Calculated properties

Li2Ga (Cmcm)
functional: PBEsol
density of states N(E) averaged over approximately EF ± 0.2 eV: 0.244 states/eV per atom

tetragonal Zn3STe2 (I4/mmm, tetragonal)
functional: PBEsol
density of states N(E) averaged over approximately EF ± 0.2 eV: 0.260 states/eV per atom

B2 cobalt monoaluminide (Pm-3m, cubic), -0.5% biaxial strain parallel to (110)
functional: PBE
density of states N(E) averaged over approximately EF ± 0.2 eV: 0.436 states/eV per atom
Fermi-surface average of vF: 3.091 10⁵ m/s
strain energy: 0.710 meV per atom
average in-plane stress (σxx + σyy)/2 (tensile > 0): -2.020 GPa

Ni3Sn2Bi2 (C2/m), +1.5% biaxial strain in the (001) plane
functional: LDA
density of states N(E) averaged over approximately EF ± 0.2 eV: 0.465 states/eV per atom
strain energy: 4.061 meV per atom
average in-plane stress (σxx + σyy)/2 (tensile > 0): 2.214 GPa

trigonal ReRu (P3m1, trigonal)
functional: PBEsol
density of states N(E) averaged over approximately EF ± 0.2 eV: 0.750 states/eV per atom

tetragonal Pb2BiNbO6 (P4/mmm, tetragonal), lattice fixed to that of Ba2BiNbO6
functional: PBEsol
density of states N(E) averaged over approximately EF ± 0.2 eV: 0.152 states/eV per atom

hexagonal HfMoN2 (P-6m2, hexagonal), shear strain of +3% between the [11-20] and [1-100] directions
functional: PBE
density of states N(E) averaged over approximately EF ± 0.2 eV: 0.425 states/eV per atom
Fermi-surface average of vF: 4.880 10⁵ m/s

orthorhombic YNbB4 (Pmmm, orthorhombic)
functional: PBEsol
density of states N(E) averaged over approximately EF ± 0.2 eV: 0.130 states/eV per atom